DFT results

1. 4H-silicon carbide, interstitial iron atom, 4H phase, net charge 0, total spin 1, nearly C_3v-symmetric defect: DD-PBE0 on HSE06 geometries net spin on all the C atoms 0.38 electrons, net spin on all the Fe atoms 1.55 electrons, net spin on all the Si atoms 0.06 electrons